Simulation summary

Crystal	Symmetry	System	Functional	Remark	Result
trigonal Sn6C5Ge	P3m1, No. 156	Ga substituting for Sn (Ga_Sn) (site 2 of 6), 1 in 18	PBEsol	-	substitution energy -1.50 eV
trigonal CdZnTe2	P3m1, No. 156	Al substituting for Zn (Al_Zn), 1 in 9	PBEsol	doubtful	net μ_spin per cell 0.000 Bohr magnetons; maximum local spin moment 0.000 Bohr magnetons
cubic SrSn3	Pm-3m, No. 221	-	WC	-	average volume per atom 28.2 A^3/atom
Sn2PtS6	P-3m1	-	HSE06@PBE	-	computed widest band gap in the vicinity of the Fermi level 1.380 eV; computed HOMO-LUMO gap 1.380 eV
orthorhombic PtPdGeSi	Pmc21, No. 26	(010) surface plane, 18.3 Å film	PBEsol	-	density of states within about 0.2 eV of the Fermi energy 0.343 states/eV per atom
monoclinic AlCl3	C2/m, No. 12	sheet, 3 layers	PET-MAD-S 1.6+D3(BJ) (machine-learned potential)	-	cleavage energy 0.22 J/m2
rhombohedral GdInN2	R-3m, No. 166	(11-20) surface plane, 5.2 Å film	HSE06+D3(BJ)	-	computed E_gap 0.22 eV
RuFe2	Fmmm	-	SevenNet-0 (machine-learned potential)	-	heat of formation 0.17 eV/atom
ferroelectric LiTaO3	R3c	Hf substituting for Ta, 1 in 8	PBE	-	net μ_spin per cell 0.999 Bohr magnetons; maximum local spin moment 0.083 Bohr magnetons
orthorhombic CdTiH3F3	Pmmm, No. 47	O substituting for F (O_F) (1-fold site), 16.7% O	PBEsol	doubtful	density of states within about 0.4 eV of the Fermi energy 0.076 states/eV per atom
HfSSe	-	neutral Se vacancy (V_Se) in a sheet, 36-atom cell	LDA	doubtful	net μ_spin per cell 0.000 Bohr magnetons
orthorhombic Zr3Cu2Pd2Si2	Amm2, No. 38	-	PBEsol	-	density of states within about 0.4 eV of the Fermi energy 0.472 states/eV per atom; excess enthalpy over a mechanical mixture of P31m Zr3Cu4Si2 and P31m Zr3Pd4Si2 -40.80 meV per atom
W2Mo3	C2/m	(100) surface, 19.4 Å film	LDA	-	E_vac − EF 4.42 eV
trigonal Sn2Ge5Si	P3m1, No. 156	P substituting for Ge (P_Ge) (site 1 of 5), 20% P	PBE	-	density of states within about 0.4 eV of the Fermi energy 0.346 states/eV per atom
rhombohedral PdNi4	R-3m, No. 166	-	MEAM (force field)	-	average volume per atom 11.9 A^3/atom
ZrTi3O8	C222	neutral O vacancy (site 3 of 3), 36-atom cell	r²SCAN	-	computed widest band gap in the vicinity of the Fermi level 2.969 eV; computed HOMO-LUMO gap 0.000 eV
rhombohedral SnSi4C5	R3m, No. 160	P substituting for Si (P_Si) (site 3 of 4), 1 in 16	PBEsol	-	computed widest band gap in the vicinity of the Fermi level 0.959 eV; computed HOMO-LUMO gap 0.000 eV
tetragonal MnNi4	I4/mmm, No. 139	-	PET-OMat-S (machine-learned potential)	-	average volume per atom 10.8 A^3/atom
tetragonal CaMgHf2P4	P4/mmm, No. 123	neutral Ca on the Hf site (Ca_Hf), 64-atom cell, from the pure elements	r²SCAN	doubtful	formation energy 0.75 eV
Hf2CuZnSi4	P-4m2	Cd substituting for Zn, 1 in 4	PBEsol	-	substitution energy 1.05 eV
α-NaFeO2-type KBiS2	-	(11-20) surface plane, 12.3 Å film	LAK	-	CBM depth below vacuum 2.24 eV
monoclinic InTaO4	-	neutral In vacancy (V_In), 24-atom cell, from the pure elements	PBEsol	-	formation energy 9.45 eV
rhombohedral ZrTa6	R-3, No. 148	-	vdW-DF-cx	-	density of states within about 0.4 eV of the Fermi energy 1.371 states/eV per atom
ScAlN2	P4/mmm	(110) surface, 15.0 Å film	r²SCAN	-	surface energy 1.11 J/m2